First-principles data

## IrSc₅Zn₄(101) slab (#123), 12.8 Å film
r2SCAN+rVV10 results
work function φ: 3.6 eV

## AuGaTe₃(010) slab (#2), 19.2 Å film
PET-OMat-S+D3(BJ) (machine-learned potential) results
surface energy: 0.4 J/m2

## GaIn₃Mg₁₂ (#123), Au substituting for Mg (Au_Mg) (site 4 of 5), 1 in 48
rev-vdW-DF2 results
remark: doubtful: it includes the strain energy of another functional's geometry
substitution energy E_sub: -0.8 eV

## Al₄As₃Ga₂N₃ (#156), neutral As antisite on the N site (As_N) (next to 4 Al), 36-atom cell, from the pure elements
PET-OMAD-S (machine-learned potential) results
E_f: 1.1 eV

## BGaIn₂P₄ (#25)
r²SCAN results
average distance from In to its 4 nearest neighbors: 2.509 Å

## hexagonal-diamond Ge, Cl substitutional (Cl_Ge), 1 in 36
optPBE-vdW results
remark: doubtful: it includes the strain energy of another functional's geometry
substitution energy E_sub: 1.1 eV

## BaCoSO (P21/m), La substituting for Ba, 1 in 8
r²SCAN results
substitution energy E_sub: -0.4 eV

## RhSn (#164), Co substituting for Rh (Co_Rh), 1 in 18
r²SCAN results
DOS within ~0.4 eV of EF: 0.405 states/eV per atom

## MnO₃Zr (#161), neutral vacancy on the Mn sublattice (V_Mn), 40-atom cell, from the pure elements
PBEsol results
remark: doubtful: two programs disagree under PBEsol
E_f: 0.6 eV

## BiCsGaH(112̄0) slab (#156), 13.6 Å film
LDA results
valence band maximum below the vacuum level: 3.9 eV

## Co₂Fe₃Mn (#164)
vdW-DF-C09 results
calculated energy band gap: 0.0 eV

## V11W2 (R-3m)
HSE06 results
DOS within ~0.4 eV of EF: 0.539 states/eV per atom

## GeLa₂SiZn₆ (#38)
r²SCAN results
atomic volume: 19 Å³ per atom

## kesterite-type Cu₂S₄SnZn, Rh substituting for Sn (Rh_Sn), 1 in 4
r²SCAN results
lattice constant a: 5.394 Å
lattice parameter c: 10.67 Å
⟨d⟩ from the doped site to its 4 NNs: 2.294 Å
ΔV/V (per-atom volumes): -2.118 %

## Al₄Cr, (101)-oriented film, about 12 Å thick ({215} on the underlying tetragonal axes), with Ga for the outermost Al
PBEsol results
average nearest-neighbour interatomic distance: 2.606 Å
vertical distance between the top and bottom atoms: 11.48 Å
nearest-neighbour distance from a substitution site to the rest of the slab: 2.584 Å

## Ga₄Ir₂Sc (#166), Sn substituting for Ga (Sn_Ga) (10-fold site), 1 in 16
rev-vdW-DF2 results
remark: doubtful: it includes the strain energy of another functional's geometry
substitution energy E_sub: 1.0 eV